crystal, space group, case, functional, result
MgPbSn4Se6, "P2/m, #10", "neutral interstitial oxygen, supercell of 24 atoms", DFT-HSE06, computed gap between filled and empty levels 0.075 eV
YPtAs, "P63/mmc, #194", "neutral arsenic-on-platinum antisite defect, relative to the pure elements, supercell of 36 atoms", PET-MAD-S 1.6 (machine-learned potential), formation energy 2.21 eV